## amorphous SiO2 with 4.1 OH/nm², reaction O-H* + HfCl4 → O-HfCl3* + HCl at a full inhibitor layer of benzotriazole (bound by benzotriazole + OH* → C6H4N3* + H2O; 2.1 per nm²), less one molecule per cell,, 1.45 nm² cell, gas at 10 Pa
transition-state theory on HSE06-D3(BJ)//r²SCAN+rVV10 results
remark: not checked against measurements; one patch of a glass that a learned potential made; the reference layer relaxed to a lower form; the slab has a lower form; with estimated vibrations
Arrhenius activation energy of the reaction from the adsorbed state at 250 °C: 1.26 eV
log10 of the rate constant from the adsorbed state in s⁻¹ at 250 °C: 1.0
decadic logarithm of the reverse reaction rate constant, k in s⁻¹, at 250 °C: 11.0
log10 of the reactive sticking coefficient at 250 °C: -2.5